Computed values

When a dangling bond on a Si atom with two Si-Ge bonds and one Si-Si bond near the interface of a HfO₂/SiO₂ gate stack on Si₀.₇₅Ge₀.₂₅(001) pseudomorphically strained to Si (0.6 Å into the Si0.75Ge0.25 from interface 4, the lower (001) face of Si0.75Ge0.25 against SiO2, total charge 0, reaction: Si-H + NH3 → Si-NH2 + H2) is calculated with r2SCAN meta-GGA (remark: one path at one site in one model; the bonds that change differ from those named; an end point may not be fully relaxed; more than one step, with one saddle converged; not checked against measurements), the energy of the transition state relative to the neutral passivated site alone and NH3 in the gas is 1.63 eV.
We ran HSE06 hybrid DFT on a Si dangling bond back-bonded to three O atoms near the interface of SiO₂ on the polar (0001) and (000-1) faces of 4H-SiC (4.6 Å into the amorphous SiO2 from interface 1, the Si face, (0001), of 4H-SiC against SiO2, total charge 0, reaction: Si-H + NH3 → Si-NH2 + H2) (remark: one path at one site in one model; an end point may not be fully relaxed; more than one step, with one saddle converged; not checked against measurements) and found that its energy of the transition state relative to the neutral passivated site alone and NH3 in the gas is 2.14 eV.